Relaxed structures from a DFT study of interstitial Al in MgZnSe2 (P-4m2)

They can include metastable forms and reference structures, such as a clean host or a free molecule. Learned potentials proposed many of the starting structures, and made any amorphous part.

A periodic cell (AlMg12Se24Zn12, charge -1), relaxed in HSE06:
49
Lattice="-4.0806 -8.1612 -5.8158 4.0806 -8.1612 5.8158 -8.1612 4.0806 5.8158" pbc="T T T"
Zn -6.25 -6.057 -2.924
Zn -2.17 -5.846 -2.899
Se -6.29 -8.231 -1.748
Se -2.048 -12.348 -1.65
Se -6.35 -4.053 -1.486
Se -2.131 -3.885 -1.478
Se -2.578 -7.641 -1.28
Mg -0.293 -8.391 -0.354
Mg -4.025 -12.117 -0.083
Mg -4.243 -4.056 -0.053
Mg -0.092 -12.248 -0.032
Mg -0.083 -4.101 0.051
Mg -4.706 -7.869 0.208
Mg -8.41 -4.285 0.28
Se -7.276 -6.452 1.127
Se 0.058 -6.29 1.336
Se -4.119 -10.071 1.449
Se -0.102 -14.259 1.506
Se -0.091 -10.192 1.478
Se -4.227 -2.009 1.457
Se -3.868 -5.943 1.626
Se -8.238 -2.053 1.591
Se -0.09 -2.041 1.553
Al -10.325 -4.791 2.46
Zn -2.173 -2.144 2.789
Zn -6.095 -10.191 2.891
Zn -2.105 -10.211 2.904
Zn 1.957 -10.112 2.851
Zn -1.805 -6.135 2.884
Zn -6.184 -1.962 2.921
Zn -5.802 -6.03 3.08
Zn -8.6 -6.332 3.359
Se -6.14 -12.222 4.264
Se -6.114 -8.162 4.343
Se -2.048 -8.161 4.286
Se 2.024 -8.158 4.298
Se -2.013 -4.097 4.281
Se -6.245 0.079 4.292
Se -6.139 -3.977 4.351
Mg -4.159 -0.208 5.668
Mg -4.06 -8.218 5.843
Mg -0.019 -8.106 5.802
Mg -4.052 -4.111 5.795
Mg -8.155 4.07 5.808
Se -4.146 -6.14 7.301
Se -0.089 -6.019 7.257
Se -4.063 -2.111 7.329
Zn -6.16 -2.124 8.648
Zn -2.098 -6.059 8.673

A periodic cell (AlMg12Se24Zn12, charge -2, net moment 1 μB), relaxed in HSE06 with forces of up to 0.11 eV/Å left:
49
Lattice="-4.0806 -8.1612 -5.8158 4.0806 -8.1612 5.8158 -8.1612 4.0806 5.8158" pbc="T T T"
Zn -6.105 -6.093 -2.93
Se -2.13 -4.12 -1.742
Zn -1.369 -9.832 -1.611
Se -5.983 -8.21 -1.634
Se -6.07 -4.042 -1.567
Se -2.097 -12.297 -1.324
Se -2.078 -7.472 -1.021
Mg -8.161 -4.004 -0.125
Mg -3.975 -4.16 -0.046
Mg -4.131 -12.23 0.082
Mg -4.192 -7.921 0.206
Se -7.91 -6.259 1.003
Se -0.1 -2.186 1.173
Se -8.087 -2.016 1.432
Se -3.999 -2.022 1.409
Se -0.021 -14.234 1.502
Se -4.067 -10.121 1.507
Se 0.028 -10.1 1.567
Se 0.045 -6.026 1.573
Se -4.283 -5.937 1.726
Al -10.099 -5.543 1.816
Zn -10.192 -3.124 2.318
Zn -2.123 -6.073 2.776
Zn -1.961 -2.083 2.812
Zn -6.044 -2.001 2.758
Zn -6.12 -10.134 2.859
Zn -2.012 -10.143 2.916
Zn 2.037 -10.159 3.021
Zn -7.228 -6.01 3.509
Se -6.133 -12.211 4.171
Se -6.167 0.003 4.181
Se -6.132 -8.155 4.287
Se -2.037 -8.085 4.275
Se 2.092 -8.056 4.266
Se -2 -4.053 4.279
Se -6.039 -3.904 4.28
Mg -8.315 -0.205 5.545
Mg -4.043 -0.199 5.514
Mg 0.039 -8.115 5.748
Mg -8.105 -12.162 5.793
Mg -4.096 -8.121 5.779
Mg -4.043 -4.045 5.784
Mg -8.129 -8.077 5.856
Mg -8.025 -3.982 5.854
Se -4.135 -6.075 7.287
Se -4.08 -1.996 7.302
Se -0.025 -6.138 7.353
Zn -2.101 -6.107 8.656
Zn -6.104 -1.916 8.746

A periodic cell (AlMg12Se24Zn12, charge +2, net moment 1 μB), relaxed in HSE06:
49
Lattice="-4.0806 -8.1612 -5.8158 4.0806 -8.1612 5.8158 -8.1612 4.0806 5.8158" pbc="T T T"
Zn -2.052 -10.2 -2.904
Zn -6.251 -6.143 -2.842
Zn -2.031 -6.125 -2.773
Se -2.098 -12.242 -1.55
Se -6.056 -4.088 -1.559
Se -6.114 -8.181 -1.543
Se -2.048 -8.184 -1.517
Se -2.02 -4.065 -1.518
Mg -0.164 -12.118 0.01
Mg -8.129 -8.177 -0.003
Mg -4.098 -8.154 -0.008
Mg -0.017 -8.136 0.017
Mg -7.996 -4.205 0.015
Mg -4.048 -4.11 0.009
Mg -0.137 -0.141 -0.008
Se 0.015 -14.294 1.475
Se -4.067 -10.196 1.51
Se -0.017 -10.161 1.54
Se -4.061 -6.14 1.528
Se -0.006 -6.118 1.524
Se 0.006 -2.086 1.532
Se -8.16 -2.033 1.488
Se -4.059 -2.048 1.488
Se -8.152 -6.17 1.556
Zn -6.124 -10.204 2.762
Zn -6.09 -5.974 2.824
Zn -2.05 -10.183 2.909
Zn 2.004 -10.204 2.922
Zn -2.019 -6.096 2.914
Zn 2.013 -6.114 2.898
Zn -2.039 -2.064 2.886
Zn -5.956 -2.04 2.99
Se -6.099 -12.232 4.348
Se 2.004 -8.153 4.26
Se -2.008 -8.147 4.268
Se -6.135 -4.07 4.316
Se -2.071 -4.073 4.289
Se -6.106 -0.005 4.309
Se -6.126 -8.181 4.361
Al -6.115 -10.203 5.803
Mg 0.006 -8.162 5.806
Mg -3.942 -8.013 5.827
Mg -4.078 -4.063 5.816
Mg -0.041 -4.06 5.787
Mg -8.147 -0.029 5.824
Se -0.011 -6.104 7.306
Se -4.106 -2.036 7.341
Se -4.101 -6.064 7.379
Zn -2.035 -6.255 8.636

A periodic cell (AlMg12Se24Zn12, charge -3), relaxed in HSE06:
49
Lattice="-4.0806 -8.1612 -5.8158 4.0806 -8.1612 5.8158 -8.1612 4.0806 5.8158" pbc="T T T"
Zn -6.131 -6.052 -2.914
Se -2.233 -3.918 -1.786
Zn -1.514 -10.193 -1.601
Se -5.968 -8.176 -1.613
Se -6.172 -4.055 -1.471
Se -1.987 -12.608 -1.193
Se -1.846 -7.009 -1.112
Mg -0.317 -4.553 -0.369
Mg -4.096 -12.237 0.037
Mg -3.912 -7.903 -0.011
Mg -8.279 -4.077 0.007
Mg -4 -4.133 -0.037
Mg -12.092 -3.955 0.069
Se -0.254 -2.252 1.012
Se -8.214 -6.26 1.262
Se -3.974 -10.09 1.408
Se -8.1 -1.996 1.423
Se -4.046 -1.993 1.431
Se -0.06 -14.123 1.532
Se -0.01 -10.071 1.623
Se 0.132 -6.15 1.554
Se -4.201 -6.013 1.649
Al -10.491 -5.486 2.071
Zn -10.253 -3.049 2.284
Zn -2.046 -6.084 2.724
Zn -6.024 -10.148 2.792
Zn -6.081 -1.991 2.785
Zn -1.955 -2.034 2.761
Zn -2.031 -10.174 2.98
Zn 2.044 -9.996 2.994
Zn -7.284 -6.058 3.677
Se -6.116 -12.195 4.145
Se -1.946 -4.041 4.216
Se -6.001 -3.943 4.241
Se -6.211 -0.011 4.24
Se -6.037 -8.21 4.263
Se -1.995 -8.069 4.281
Se 2.179 -8.008 4.32
Mg -4.045 -0.082 5.575
Mg 0.089 -8.098 5.748
Mg -8.08 -4.135 5.714
Mg -3.989 -4.047 5.714
Mg -4.043 -8.113 5.779
Mg -8.018 -7.994 5.859
Se -3.994 -2.003 7.235
Se -4.125 -6.045 7.26
Se -0.057 -6.125 7.37
Zn -2.131 -6.131 8.692
Zn -6.011 -1.984 8.663

A periodic cell (AlMg12Se24Zn12, charge +3), relaxed in DD-RSH-CAM with forces of up to 0.15 eV/Å left:
49
Lattice="-4.0806 -8.1612 -5.8158 4.0806 -8.1612 5.8158 -8.1612 4.0806 5.8158" pbc="T T T"
Zn -2.064 -10.203 -2.898
Zn -6.359 -6.144 -2.754
Zn -2.03 -6.13 -2.712
Se -2.097 -12.24 -1.533
Se -6.102 -8.199 -1.548
Se -2.047 -8.196 -1.491
Se -6.034 -4.086 -1.546
Se -2.008 -4.059 -1.497
Mg -0.173 -12.102 0.008
Mg -8.103 -8.186 -0.003
Mg -4.093 -8.165 -0.008
Mg -0.05 -8.139 0.047
Mg -7.985 -4.221 0.002
Mg -4.024 -4.133 0.011
Mg 0 -4.115 0.028
Mg -0.14 -0.162 -0.012
Se 0.126 -14.297 1.4
Se -8.258 -2.032 1.405
Se -4.056 -10.198 1.494
Se -0.013 -10.168 1.536
Se -8.158 -6.178 1.541
Se -4.052 -6.156 1.524
Se -0.008 -6.119 1.519
Se 0.008 -2.089 1.518
Se -4.082 -2.05 1.455
Zn -6.124 -10.2 2.711
Zn -6.091 -5.855 2.733
Zn -2.049 -10.169 2.91
Zn 1.991 -10.197 2.937
Zn -2.007 -6.099 2.932
Zn 2.01 -6.109 2.904
Zn -2.046 -2.083 2.862
Zn -5.831 -2.044 3.094
Se -2.019 -8.147 4.3
Se 2.011 -8.148 4.279
Se -2.089 -4.068 4.299
Se -6.105 0.011 4.34
Se -6.094 -12.125 4.421
Se -6.137 -8.283 4.428
Se -6.159 -4.079 4.354
Al -6.111 -10.202 5.821
Mg 0.009 -8.158 5.79
Mg -3.956 -7.984 5.82
Mg -4.076 -4.059 5.821
Mg -0.051 -4.031 5.765
Se 0.001 -6.086 7.275
Se -4.121 -2.034 7.32
Se -4.105 -6.05 7.382
Zn -2.027 -6.365 8.543

A periodic cell (AlMg12Se24Zn12, charge +1), relaxed in DD-RSH-CAM:
49
Lattice="-4.0806 -8.1612 -5.8158 4.0806 -8.1612 5.8158 -8.1612 4.0806 5.8158" pbc="T T T"
Zn -6.154 -6.118 -2.895
Zn -2.002 -10.522 -2.797
Zn -1.995 -5.757 -2.783
Se -2.015 -8.134 -1.562
Se -6.136 -8.155 -1.51
Se -6.107 -4.069 -1.526
Se -2.028 -12.426 -1.391
Se -2.053 -3.872 -1.365
Mg -8.197 -4.1 -0.137
Mg -4.102 -8.149 -0.035
Mg -4.144 -4.064 0.066
Mg 0.038 -4.033 0.059
Se -4.053 -10.182 1.445
Se -0.012 -10.198 1.468
Se -8.144 -6.134 1.549
Se -4.062 -6.139 1.491
Se -0.011 -6.118 1.48
Se -4.089 -2.021 1.534
Se 0.031 -14.288 1.577
Se -8.148 -2.054 1.55
Se 0.007 -1.991 1.584
Al -10.214 -4.054 1.712
Zn -6.123 -10.191 2.793
Zn -2.044 -10.193 2.878
Zn -6.068 -6.158 2.925
Zn -2.034 -6.133 2.907
Zn -2.081 -2.06 2.948
Zn -6.09 -2.011 2.958
Se -6.135 -12.257 4.113
Se -6.112 -8.216 4.284
Se -2.037 -8.177 4.291
Se 2.008 -8.163 4.287
Se -6.103 -4.094 4.282
Se -2.041 -4.104 4.313
Se -6.14 0.038 4.324
Mg -8.094 -8.184 5.839
Mg -4.077 -8.207 5.776
Mg -0.013 -8.182 5.804
Mg -8.104 -4.072 5.797
Mg -4.081 -4.107 5.801
Mg -0.041 -4.105 5.849
Mg -4.094 0.01 5.8
Se -4.113 -6.17 7.262
Se 0.013 -6.157 7.301
Se -4.104 -2.04 7.262
Zn -2.062 -6.169 8.624
Zn -6.129 -6.062 8.661
Zn -6.124 -2.098 8.663
Mg -4.07 -4.071 11.48

A periodic cell (AlMg12Se24Zn12, net moment 1 μB), relaxed in DD-RSH-CAM:
49
Lattice="-4.0806 -8.1612 -5.8158 4.0806 -8.1612 5.8158 -8.1612 4.0806 5.8158" pbc="T T T"
Zn -6.255 -6.037 -2.937
Zn -2.144 -5.841 -2.858
Se -6.213 -8.208 -1.748
Se -1.957 -12.342 -1.541
Se -6.3 -4.043 -1.48
Se -2.113 -3.87 -1.451
Se -2.444 -7.708 -1.253
Mg -4.043 -12.089 -0.078
Mg 0.003 -12.261 0.042
Mg -0.222 -8.126 -0.048
Mg -4.216 -4.049 -0.033
Mg -0.042 -4.024 0.016
Mg -4.596 -7.909 0.177
Mg -8.33 -4.276 0.195
Se -7.272 -6.47 1.085
Se -0.079 -14.26 1.541
Se -0.081 -10.162 1.457
Se -4.109 -10.074 1.453
Se 0.064 -6.097 1.463
Se -4.251 -2.018 1.471
Se -0.142 -1.975 1.505
Se -3.885 -5.955 1.615
Se -8.271 -2.106 1.567
Al -10.479 -4.763 2.444
Zn -8.951 -6.585 2.844
Zn -2.202 -2.125 2.802
Zn -6.091 -10.235 2.888
Zn -2.094 -10.19 2.908
Zn 1.971 -10.106 2.852
Zn -6.231 -2.026 2.92
Zn -1.867 -6.096 2.965
Zn -5.817 -6.098 3.077
Se -6.139 -12.263 4.291
Se -6.113 -8.197 4.344
Se -2.047 -8.157 4.316
Se 2.001 -8.142 4.31
Se -2.056 -4.049 4.33
Se -6.214 0.042 4.279
Se -6.253 -4.061 4.356
Mg -4.107 -0.25 5.598
Mg -8.183 -12.19 5.777
Mg -4.066 -8.254 5.843
Mg -0.025 -8.117 5.826
Mg -4.131 -4.149 5.789
Se -0.071 -6.007 7.223
Se -4.145 -6.173 7.286
Se -4.055 -2.12 7.288
Zn -2.085 -6.083 8.652
Zn -6.081 -2.099 8.686

A periodic cell (AlMg12Se24Zn12, charge -1), relaxed in DD-RSH-CAM:
49
Lattice="-4.0806 -8.1612 -5.8158 4.0806 -8.1612 5.8158 -8.1612 4.0806 5.8158" pbc="T T T"
Zn -6.251 -6.057 -2.921
Zn -2.17 -5.84 -2.899
Se -6.29 -8.236 -1.741
Se -2.055 -12.352 -1.627
Se -6.35 -4.05 -1.47
Se -2.129 -3.878 -1.461
Se -2.583 -7.651 -1.286
Mg -0.3 -8.382 -0.356
Mg -4.031 -12.112 -0.078
Mg -4.242 -4.053 -0.054
Mg -0.094 -12.259 -0.023
Mg -0.08 -4.098 0.051
Mg -4.702 -7.866 0.198
Mg -8.407 -4.285 0.284
Se -7.276 -6.451 1.121
Se 0.057 -6.286 1.32
Se -4.122 -10.064 1.433
Se -4.225 -2.007 1.444
Se -0.104 -14.267 1.498
Se -0.095 -10.191 1.458
Se -0.076 -2.043 1.546
Se -3.862 -5.94 1.607
Se -8.238 -2.052 1.576
Al -10.332 -4.788 2.459
Zn 1.956 -10.11 2.847
Zn -2.168 -2.149 2.787
Zn -6.094 -10.191 2.895
Zn -2.108 -10.209 2.903
Zn -1.803 -6.136 2.886
Zn -6.184 -1.963 2.922
Zn -5.79 -6.027 3.077
Zn -8.604 -6.356 3.354
Se -6.14 -12.225 4.282
Se -2.049 -8.162 4.302
Se 2.023 -8.156 4.313
Se -2.015 -4.099 4.296
Se -6.242 0.079 4.307
Se -6.121 -8.159 4.356
Se -6.141 -3.977 4.366
Mg -4.156 -0.203 5.669
Mg -4.063 -8.219 5.841
Mg -0.019 -8.106 5.803
Mg -4.053 -4.11 5.795
Mg -8.157 4.067 5.811
Se -0.086 -6.018 7.242
Se -4.145 -6.141 7.285
Se -4.06 -2.109 7.315
Zn -6.159 -2.124 8.644
Zn -2.096 -6.06 8.674

A periodic cell (AlMg12Se24Zn12, charge -2, net moment 1 μB), relaxed in DD-RSH-CAM with forces of up to 0.11 eV/Å left:
49
Lattice="-4.0806 -8.1612 -5.8158 4.0806 -8.1612 5.8158 -8.1612 4.0806 5.8158" pbc="T T T"
Zn -6.105 -6.091 -2.923
Se -2.127 -4.133 -1.729
Zn -1.403 -9.861 -1.599
Se -5.983 -8.219 -1.633
Se -6.075 -4.032 -1.563
Se -2.097 -12.315 -1.286
Se -2.099 -7.501 -0.983
Mg -8.162 -4.002 -0.132
Mg -3.983 -4.156 -0.048
Mg -4.138 -12.234 0.092
Mg -4.221 -7.924 0.22
Se -7.932 -6.257 0.975
Se -0.086 -2.186 1.141
Se -8.079 -2.012 1.411
Se -3.976 -2.014 1.39
Se -0.027 -14.243 1.487
Se -4.067 -10.127 1.499
Se 0.031 -10.098 1.548
Se 0.043 -6.022 1.569
Se -4.299 -5.933 1.716
Al -10.097 -5.523 1.794
Zn -10.187 -3.072 2.361
Zn -6.032 -2.012 2.746
Zn -2.13 -6.068 2.784
Zn -1.936 -2.091 2.804
Zn -6.122 -10.127 2.858
Zn -2.009 -10.136 2.91
Zn 2.04 -10.167 3.012
Zn -7.211 -6.005 3.477
Se -6.129 -12.207 4.174
Se -6.165 -0.012 4.186
Se -6.129 -8.157 4.301
Se -2.032 -8.081 4.286
Se 2.088 -8.062 4.278
Se -1.999 -4.05 4.299
Se -6.039 -3.892 4.304
Mg -8.309 -0.21 5.543
Mg -4.044 -0.202 5.506
Mg 0.041 -8.107 5.749
Mg -8.104 -12.163 5.784
Mg -4.089 -8.114 5.775
Mg -4.041 -4.042 5.788
Mg -8.119 -8.082 5.863
Mg -8.028 -3.975 5.857
Se -4.129 -6.075 7.277
Se -4.084 -1.992 7.289
Se -0.027 -6.139 7.351
Zn -2.1 -6.114 8.663
Zn -6.103 -1.913 8.748

A periodic cell (AlMg12Se24Zn12, charge -3), relaxed in DD-RSH-CAM with forces of up to 0.12 eV/Å left:
49
Lattice="-4.0806 -8.1612 -5.8158 4.0806 -8.1612 5.8158 -8.1612 4.0806 5.8158" pbc="T T T"
Zn -6.13 -6.045 -2.913
Se -2.238 -3.936 -1.775
Zn -1.533 -10.162 -1.596
Se -5.969 -8.175 -1.614
Se -6.189 -4.051 -1.457
Se -1.989 -12.593 -1.175
Se -1.853 -7.059 -1.069
Mg -0.318 -4.565 -0.369
Mg -4.093 -12.244 0.045
Mg -3.945 -7.9 0.004
Mg -8.297 -4.078 0.001
Mg -4.018 -4.123 -0.039
Mg -12.084 -3.96 0.058
Se -0.253 -2.261 0.974
Se -8.218 -6.264 1.228
Se -3.969 -10.095 1.392
Se -8.096 -2 1.413
Se -4.027 -1.984 1.412
Se -0.06 -14.133 1.517
Se -0.004 -10.075 1.62
Se 0.129 -6.143 1.56
Se -4.222 -6.003 1.638
Al -10.493 -5.501 2.025
Zn -10.25 -3.025 2.315
Zn -2.057 -6.085 2.733
Zn -6.023 -10.129 2.782
Zn -6.068 -1.996 2.775
Zn -1.93 -2.043 2.757
Zn -2.032 -10.175 2.98
Zn 2.049 -10.008 2.996
Zn -7.256 -6.048 3.635
Se -6.115 -12.181 4.134
Se -1.936 -4.045 4.234
Se -6.215 -0.024 4.246
Se -6.038 -8.206 4.285
Se -1.992 -8.07 4.293
Se 2.177 -8.014 4.335
Se -5.991 -3.93 4.265
Mg -4.045 -0.09 5.562
Mg 0.09 -8.09 5.747
Mg -8.053 -4.13 5.741
Mg -3.979 -4.042 5.723
Mg -4.038 -8.114 5.779
Mg -8.021 -7.994 5.866
Se -4.125 -6.049 7.249
Se -3.998 -1.997 7.228
Se -0.064 -6.128 7.368
Zn -2.135 -6.134 8.701
Zn -6.01 -1.973 8.679

A periodic cell (AlMg12Se24Zn12, charge +2, net moment 1 μB), relaxed in DD-RSH-CAM with forces of up to 0.13 eV/Å left:
49
Lattice="-4.0806 -8.1612 -5.8158 4.0806 -8.1612 5.8158 -8.1612 4.0806 5.8158" pbc="T T T"
Zn -2.051 -10.203 -2.905
Zn -6.246 -6.144 -2.845
Zn -2.031 -6.126 -2.76
Se -2.098 -12.244 -1.535
Se -6.115 -8.181 -1.527
Se -2.048 -8.19 -1.499
Se -6.055 -4.089 -1.543
Se -2.019 -4.06 -1.499
Mg -0.165 -12.118 0.01
Mg -8.13 -8.176 -0.004
Mg -4.098 -8.153 -0.008
Mg -0.016 -8.136 0.017
Mg -7.996 -4.204 0.015
Mg -4.047 -4.109 0.01
Mg -0.136 -0.141 -0.008
Se 0.02 -14.293 1.463
Se -4.061 -10.197 1.491
Se -0.016 -10.16 1.524
Se -8.151 -6.169 1.54
Se -4.062 -6.14 1.513
Se -0.008 -6.118 1.508
Se 0.006 -2.087 1.517
Se -8.164 -2.032 1.476
Se -4.062 -2.048 1.474
Zn -6.123 -10.203 2.746
Zn -6.09 -5.981 2.829
Zn -2.048 -10.184 2.91
Zn 2.003 -10.201 2.921
Zn -2.02 -6.095 2.913
Zn 2.011 -6.114 2.897
Zn -2.04 -2.064 2.887
Zn -5.961 -2.04 2.99
Se 2.004 -8.151 4.276
Se -2.008 -8.146 4.283
Se -6.135 -4.073 4.33
Se -2.072 -4.072 4.305
Se -6.106 -0.001 4.323
Se -6.098 -12.224 4.359
Se -6.127 -8.189 4.373
Al -6.114 -10.203 5.804
Mg 0.007 -8.162 5.807
Mg -3.942 -8.014 5.827
Mg -4.08 -4.064 5.815
Mg -0.041 -4.062 5.787
Mg -8.145 -0.029 5.824
Se -0.009 -6.104 7.291
Se -4.112 -2.036 7.322
Se -4.101 -6.064 7.364
Zn -2.033 -6.248 8.638
